| compound | space group | case | theory | E_surf [J/m²] |
|---|---|---|---|---|
| Fe5Co3Pt2 | #123 | (110)-oriented surface, 7.7 Å slab | GGA-PBEsol | 2.61 |
| Pd2Te | #139 | (001)-oriented surface, 8.2 Å slab | PET-MAD-S 1.6 (machine-learned potential) | 0.95 |